Computed values

* tetragonal CaRu₂SiAs (I4mm, #107): r²SCAN Re(ε) at 633 nm 6.5, imaginary part of the relative permittivity at 633 nm 18